According to revPBE+D3(BJ), AlAgSSe (#160) has a B_0 of 59 GPa.

According to PBE+D3(BJ), LiAsO₂ (#166) has a B_0 of 102 GPa.

According to GGA-PBEsol, Bi₂GaTl (#123) (on the lattice of TlInBi2) has a B_0 of 33 GPa.

At the PET-OMAD-S (machine-learned potential) level, CuLiS (#216) shows a B_0 of 76 GPa.

According to PET-OMAD-S (machine-learned potential), NbVC2 (R3m) has a B_0 of 204 GPa.

According to GGA-PBE, NaLiClBr (R3m) has a B_0 of 25 GPa.

According to PET-OMat-S (machine-learned potential), ZnHgS2 (P3m1) (on the lattice of CdHgS2) has a B_0 of 31 GPa.

In the lab, GaSb (F-43m) shows a bulk modulus of 57 GPa (zincblende). At the PBEsol+D3(BJ) level, zincblende GaSb (#216) shows a B_0 of 57 GPa.

According to SevenNet-0 (machine-learned potential), HfCd₂SiN₄ (#7) has a B_0 of 131 GPa.

According to PET-OMat-S (machine-learned potential), RhAl3 (Pm-3m) has a B_0 of 139 GPa.

According to PET-MAD-S 1.6 (machine-learned potential), Zr2SeS (Imm2) has a B_0 of 122 GPa.

In the lab, InP (F-43m) shows a bulk modulus of 72.5 GPa. At the GGA-PBEsol level, zinc-blende InP (F-43m) shows a B_0 of 67 GPa.